DFT results

- MgBi2Y6NaTe6 (space group P3m1): r2SCAN line resistivity at 8 nm linewidth and 300 K (square cross-section, r2SCAN) 63.5 μΩ cm
- Cr3P4O14 (space group P-1): r2SCAN+U D_calc 3.54 g/cm³, ΔE vs. competing phases 6 meV/atom
- Cd2YBaLi2NaSb4 (space group P2_1/m): HSE06 computed VBM–CBM gap 0.71 eV
- CuCo6Fe (space group Fm-3m): phonons alone in PBEsol, with the spins held in order, at 300 K resistivity due to electron-phonon scattering at 300 K 3.89 μΩ cm, phonon-limited electron MFP at 300 K 40.2 nm
- LiRhPdSb (space group P4/nmm), (001) surface: r2SCAN γ_surf 1.01 J/m^2
- Ga6CdAgTe10 (space group C2): HSE06 computed VBM–CBM gap 1.71 eV
- BiAlMgTe (space group R3m): r2SCAN+rVV10 formation energy -0.46 eV atom⁻¹
- Mg2Ga2C5N10 (space group C2/m): r2SCANh computed smallest direct band-gap energy Eg,dir 3.28 eV, bandgap calculated with spin–orbit coupling (SOC) 2.89 eV, D_calc 3.07 g/cm³, ΔE vs. competing phases 143 meV/atom
- Cu3Au3Ta2Te8 (space group R3m), temperature: 300: derived from AMSET without the carriers' screening of phonons (r2SCAN's bands fitted to HSE06's, with spin-orbit coupling), and from the phonons' Boltzmann equation (r2SCAN) maximum n-type thermoelectric figure of merit at 600 K (κL scaled from 300 K) 0.84
- dititanium nitride (space group Pbcn): PBEsol shear modulus G 110 GPa, elastic modulus 281 GPa
- Se2S (space group C2), temperature: 900, bands: hse06, carriers: electrons, doping: 19: phonons at Γ and the response to a field (r2SCAN) static dielectric constant εs (AMSET input) 6.9, effective PO phonon energy ħω_PO 19 meV
- NaBiSe2 (space group Fd-3m): r2SCAN+rVV10 D_calc 6.15 g/cm³, ΔE vs. competing phases -76 meV/atom, atomization energy per atom 3.13 eV atom⁻¹ [experiment: NaBiSe2 (NaCl type, disordered cations, Fm-3m): density = 6.4 g/cm³ (powder, pycnometer)]